First-principles data

SrSnTeO6 (space group P312), (11-20) surface, 5.3 Å film by SCAN+rVV10 -> electron affinity (EA) 3.97 eV
YAgSSe (space group P21), (100) surface, thickness t = 12.5 Å by DFT-LDA -> electron affinity (EA) 4.00 eV
Hg2ZnSTe2 (space group I-4m2), (100) surface, thickness t = 6.5 Å by HSE06 hybrid DFT -> electron affinity (EA) 4.01 eV
Y2CBr2 (space group R-3m), sheet, 3 layers by HSEsol+SOC -> electron affinity (EA) 4.67 eV
InGaP2 (space group Pmc21), (010) surface, thickness t = 13.9 Å by r2SCAN meta-GGA -> electron affinity (EA) 3.87 eV
Ga3Al2Sb5 (space group C2), (100) surface, thickness t = 14.5 Å by rev-vdW-DF2 -> electron affinity (EA) 4.50 eV
alpha-PbO2-type MgF2, (010) surface, thickness t = 11.1 Å by sX-LDA -> electron affinity (EA) 2.12 eV
low-cristobalite AlPO4, (110) surface, thickness t = 5.1 Å by HSE06@PBE -> electron affinity (EA) 2.07 eV
LiBaP (space group P63/mmc), (11-20) surface, thickness t = 6.7 Å by vdW-DF3-opt2 -> electron affinity (EA) 3.10 eV
SnGeSeTe (space group R3m), (11-20) surface, 6.3 Å film by DFT (PBEsol) -> electron affinity (EA) 4.22 eV
CsZnBr3 (space group C2/m), (001) surface, thickness t = 17.4 Å by HSE06 hybrid DFT -> electron affinity (EA) 2.00 eV
W2Mo3S2Se8, sheet by DFT (PBEsol) -> electron affinity (EA) 3.74 eV